Simulation summary

Bi6As2SbS11 (P1), close pair by PBEsol (remark: doubtful: the cells may differ in a second way, such as a distortion that only some of them made, so their differences needn't come from the stated change) -> energy change ΔE on forming the pair from isolated defects -1.902 eV
Al11RhO18 (P-1), far pair by r2SCAN+rVV10 -> energy change ΔE on forming the pair from isolated defects -0.059 eV
In2Ga13Al9N15P9 (P31m), far pair by HSE06 (remark: doubtful: it includes the strain energy of another functional's geometry) -> energy change ΔE on forming the pair from isolated defects -1.154 eV
In₃Ga₂₁Te₁₀Br₂S₁₂ (P3, No. 143), closely spaced dopants by rVV10 (remark: doubtful) -> energy change ΔE on forming the pair from isolated defects 0.342 eV
Ta₁₆Ru₂C₉ (R3m, No. 160), dopants far apart by r2SCAN+SOC (remark: doubtful: it includes the strain energy of another functional's geometry) -> energy change ΔE on forming the pair from isolated defects -0.011 eV
Be₃Cd₁₂As₂Se₁₃ (P1, No. 1), closely spaced dopants by r2SCAN+D4 -> energy change ΔE on forming the pair from isolated defects -1.092 eV
Mg₇ReC₁₂ (P1, No. 1), pair in the middle configuration by PBEsol -> energy change ΔE on forming the pair from isolated defects -0.744 eV
K3Na3Pt3SbTe5 (P1), far pair by PET-OMat-S+D3(BJ) (machine-learned potential) -> energy change ΔE on forming the pair from isolated defects -0.027 eV
Ba₂Pd₄SbS₇ (P1, No. 1), dopants far apart by PBEsol (remark: doubtful: the reference from which the result counts may be unsound) -> energy change ΔE on forming the pair from isolated defects -1.123 eV
In₅Al₂SiSb₆ (P1, No. 1), closely spaced dopants by r2SCAN+D3(BJ) -> energy change ΔE on forming the pair from isolated defects 0.166 eV
YSc₆InSiN₇ (P1, No. 1), closely spaced dopants by r2SCAN+D3(BJ)-ATM (remark: doubtful: it includes the strain energy of another functional's geometry) -> energy change ΔE on forming the pair from isolated defects -4.296 eV
Ni₈PtSi₃ (P1̄, No. 2), pair in the middle configuration by r2SCAN+SOC (remark: doubtful: it includes the strain energy of another functional's geometry) -> energy change ΔE on forming the pair from isolated defects -0.364 eV